DFT results

RPBE on rescaled r2SCAN geometries run on Ru (P63/mmc, No. 194), Ta-C pair (Ta on Ru's site and interstitial C), supercell size: 96 sites (remark: not checked against measurements) finished: maximum binding energy among the configurations examined (attraction positive) = 0.218 eV
RPBE on rescaled r2SCAN geometries run on NiSi (Pnma), Pt-C pair (Pt on Ni's site and C off-centre on a vacant Ni site), MnP type structure, 96-site supercell (remark: not checked against measurements; may include binding to the vacancy beside C; the interaction reaches far, so further shells and periodic images may matter) finished: maximum binding energy among the configurations examined (attraction positive) = 0.260 eV
rev-vdW-DF2 on r2SCAN+rVV10 geometries run on one S atom on suspended h-BN monolayer with 6 O atoms substituted at the rim of a four-atom vacancy made of one N and its three neighbours (remark: barely checked against measurements) finished: energy released on binding the free atom at its most stable site = 0.24 eV, ΔE_trap at the deepest site (relative to a pristine-sheet adatom, negative if trapped) = 0.73 eV